Crystal	Space group	Case	Theory	Remark	Result
Sc2LuAlO6	R3	-	DFT (LDA)	doubtful	hole mass (harmonic mean over directions) 2.846 m_e
cubic BaTiO3	Pm-3m	+1.5% uniaxial strain along [110], other dimensions held	vdW-DF-C09	doubtful	hole mass (harmonic mean over directions) 1.118 m_e
Mg3SeTe2	C222	-	DFT (r2SCAN)	-	hole mass (harmonic mean over directions) 0.544 m_e
CoSbS	P213	-0.5% uniaxial strain along [001]	DFT-PBE	doubtful	hole mass (harmonic mean over directions) 0.509 m_e
CsNaF2	R-3m	-	DFT-PBE	doubtful	hole mass (harmonic mean over directions) 2.250 m_e
Cd3ZnS3Se	Pm	+2.25% uniaxial strain along [010]	GLLB-SC	-	hole mass (harmonic mean over directions) 0.498 m_e
corundum-type gallium oxide	-	-1% uniaxial strain along [0001]	AM05	-	hole mass (harmonic mean over directions) 1.410 m_e
PbSiO3	Pm-3m	+1.6% biaxial strain in the (111) plane, other dimensions held	DFT-PBE	-	hole mass (harmonic mean over directions) 0.519 m_e; energy relative to the unstrained cell 7.952 meV/atom; mean in-plane stress, positive in tension 7.769 GPa
WMoS3Se	P3m1	-	PBE+D3(BJ)	-	hole mass (harmonic mean over directions) 0.734 m_e
FePdAs2Se2	P2_1	at 5 GPa	DFT-PBEsol	doubtful	hole mass (harmonic mean over directions) 0.832 m_e
tetragonal tungsten trioxide	P4/ncc	+1.5% biaxial strain in the (100) plane	DFT-PBE	doubtful	hole mass (harmonic mean over directions) 1.617 m_e
dicalcium silicate	P2_1/c	-4.5% uniaxial strain along [100], other dimensions held	DFT-PBEsol	doubtful	hole mass (harmonic mean over directions) 5.138 m_e
MgZnSe2	R-3m	+2% uniaxial strain along [0001]	DFT (r2SCAN)	-	hole mass (harmonic mean over directions) 0.593 m_e; energy relative to the unstrained cell 2.815 meV/atom; uniaxial stress, positive in tension 2.426 GPa
Mn2HfTiO6	R3	-	DFT (LDA)	doubtful	hole mass (harmonic mean over directions) 5.186 m_e
MgZn2Te3	P6_3mc	-	DFT (r2SCAN)	-	hole mass (harmonic mean over directions) 0.318 m_e
GeSiN2O	Cm	-2.25% biaxial strain in the (100) plane, other dimensions held	DFT (LDA)	-	hole mass (harmonic mean over directions) 1.837 m_e